DFT results

α-cristobalite SiO₂(101) with a single-silanol density of 4.9 nm⁻², band of the bend of CH bonded to two C and Ru (mixed with the C-C stretch of CH bonded to two C and Ru; the 3rd highest in wavenumber of 5 such; 2 modes per cell) at the reacting site before the step O-Ru(C5H5)* + H2O → O-Ru(OH)* + CpH (earlier: RuCp2 binds at O-H and loses Cp as CpH), cell covering 1.6 square nanometres by rev-vdW-DF2 (remark: such values missed their lab check in r2SCAN+rVV10) -> harmonic freq. (intensity-weighted avg.) 1025 cm⁻¹